Simulation summary

gaseous Rh(C2H4)(C2H5)(acac)I, acac: acetylacetonate
functional: ωB97X-D3(BJ)
μ: 6.22 D

gaseous SnCl4(OMe2), name: tetrachloro(dimethyl ether)tin
functional: ωB97M-V without VV10//ωB97X-D3(BJ)
dipole moment μ: 5.23 D